r²SCAN+rVV10 run on orthorhombic magnesium cobaltite (MgCo₂O₄) (space group Pmmn, orthorhombic), -3.6% biaxial strain in the (100) plane (remark: doubtful) finished: m_h* (harmonic average over directions) = 3.111 mₑ
r²SCAN run on cubic CoSiV (space group F4̄3m, cubic) (remark: doubtful) finished: m_h* (harmonic average over directions) = 0.730 mₑ
r²SCAN run on In4Ga3AlN8 (space group P3m1) finished: m_h* (harmonic average over directions) = 0.347 mₑ
PBE run on orthorhombic Br₃Na₄P₃ (space group Imm2, orthorhombic) (remark: doubtful) finished: m_h* (harmonic average over directions) = 2.668 mₑ
GFN1-xTB (tight binding) run on trigonal Mo₂Se₇TeW₂ (space group P3m1, trigonal) finished: m_h* (harmonic average over directions) = 0.738 mₑ, shear modulus (VRH average) = 36.75 GPa, modulus of elasticity (Hill average) = 89.84 GPa, elastic stiffness coefficient c11 = 160.4 GPa, elastic stiffness coefficient c12 = 17.49 GPa
WC run on monoclinic MgO₈Zn₇ (space group Pm, monoclinic), -0.5% uniaxial strain along [001] finished: m_h* (harmonic average over directions) = 0.561 mₑ
PBE run on rhombohedral perovskite mercury titanate (space group R3̄c, rhombohedral), +2% uniaxial strain along [1-100], other dimensions held finished: m_h* (harmonic average over directions) = 4.019 mₑ
PBE+D3(BJ) run on HfZrSi2O8 (space group Amm2), at 1.5 GPa finished: m_h* (harmonic average over directions) = 1.305 mₑ
SCAN run on defect chalcopyrite CdAl2S4 (space group I-4) (remark: doubtful) finished: m_h* (harmonic average over directions) = 1.864 mₑ
PBEsol run on tetragonal sodium metaantimonate (NaSbO₃) (space group P4/mbm, tetragonal) (remark: doubtful) finished: m_h* (harmonic average over directions) = 1.283 mₑ
mBJ run on anatase TiO2 (space group I41/amd), +1.6% biaxial strain in the (100) plane finished: m_h* (harmonic average over directions) = 2.048 mₑ [experimental value: unstrained TiO2 (anatase, I41/amd): hole mass = 0.8 m_e (298 K)]
PBE run on orthorhombic O₇TaY₃ (space group Cmcm, orthorhombic), -2% biaxial strain in the (001) plane finished: m_h* (harmonic average over directions) = 1.764 mₑ, E_strain = 10.07 meV per atom, ⟨σ_∥⟩ (tension positive) = -5.896 GPa
r²SCAN run on trigonal AlInSb₂ (space group P3m1, trigonal) finished: m_h* (harmonic average over directions) = 0.141 mₑ
PBEsol run on cubic SrHfO3 (space group Pm-3m) (remark: doubtful) finished: m_h* (harmonic average over directions) = 1.243 mₑ
r²SCAN run on 10H-zinc monosulfide, +1.6% biaxial strain in the (0001) plane, other dimensions held finished: m_h* (harmonic average over directions) = 0.439 mₑ, E_strain = 5.410 meV per atom, ⟨σ_∥⟩ (tension positive) = 2.911 GPa [experimental value: unstrained ZnS (phase not stated): hole mass = 0.59 m_e]
WC run on rock-salt calcium monosulfide (space group Fm3̄m, cubic), +0.75% biaxial strain in the (001) plane finished: m_h* (harmonic average over directions) = 0.491 mₑ